According to DFT-r2SCAN, Lu2ZrN3 (P-3m1) (on the lattice of Y2ZrN3) has an intrinsic resistivity at 300 K of 29.7 μΩ cm. At the DFT-r2SCAN level, Ca2Si (Fm-3m) shows an average volume per atom of 30.7 Å^3/atom. At the DFT-HSE06 level, SrAg2Al (R-3m) (remark: doubtful: it includes the strain energy of another functional's geometry) shows a ΔEf of -0.24 eV atom⁻¹. At the DFT-PBEsol level, CsLiCdSe2 (I-4m2) shows a lowest zone-centre optic mode frequency (negative when imaginary) of 50.13 cm^-1, an average high-frequency dielectric constant of 5.373, a Tr(κL)/3 at 300 K of 1.162 W m-1 K-1, a κL perpendicular to c at 300 K of 1.375 W m-1 K-1, a lattice thermal conductivity parallel to c (300 K) of 0.736 W m-1 K-1 and an orientation-averaged phonon thermal conductivity at 300 K for isotopically pure material of 1.173 W m-1 K-1. According to DFT (LDA), AlB2N3 (P3m1) has an average volume per atom of 7.2 Å^3/atom. At the DFT-r2SCAN level, CoIr3Pt8 (C2/m) (remark: doubtful) shows a polycrystalline transverse sound velocity of 2.295 km s⁻¹ and a Debye temperature from elastic constants of 312.4 K. According to MACE-MPA-0 (machine-learned potential), BaMgZnGa2 (I-4m2) (+2% uniaxial strain along [110]) has an average volume per atom of 24.7 Å^3/atom. At the DFT-PBEsol level, Sr2GeSe3 (P-3m1) shows a lowest zone-centre optic mode frequency (negative when imaginary) of 30.89 cm^-1, an average high-frequency dielectric constant of 8.395 and an isotropically averaged refractive index n(λ → ∞) of 2.897. At the DFT (LDA) level, Ag2HfP2 (P-3m1) shows a lowest zone-centre optic mode frequency (negative when imaginary) of 83.83 cm^-1. At the DFT-HSE06 level, cubic Na3Sb (Fm-3m) (+0.5% uniaxial strain along [001]) shows a ρ of 3.057 g/cm3, a mean NN distance of 3.228 Å, a shortest Sb–neighbor distance in the first coordination shell of 3.228 Å, a longest Sb–neighbour distance in the first coordination sphere of 3.228 Å and a mean transverse strain ε_trans of -0.208 %. In experiments on unstrained Na3Sb (Na3As type, P63/mmc), the density is 2.67 g/cm³. According to DFT-PBEsol, IrPtAl2 (Fm-3m) has a lowest zone-centre optic mode frequency (negative when imaginary) of 104.7 cm^-1. At the DFT-HSE06 level, YWN3 (Pm) (+2.4% biaxial strain in the (001) plane) shows a calculated VBM–CBM gap of 1.77 eV. At the DFT (LDA) level, Ba10InGa (I4/mmm) (remark: doubtful: it includes the strain energy of another functional's geometry) shows a ΔEf of -0.08 eV atom⁻¹. At the rSCAN level, Ti6PtAu (Pm-3) (on the lattice of Ti6PtIn) shows a calculated VBM–CBM gap of 0.00 eV. At the PET-OMat-S (machine-learned potential) level, SrLaCu2As2 (P-3m1) shows a lowest zone-centre optic mode frequency (negative when imaginary) of 86.23 cm^-1. At the DFT (LDA) level, Cs4AuBr3 (Cmmm) shows a ΔEf of -1.55 eV atom⁻¹.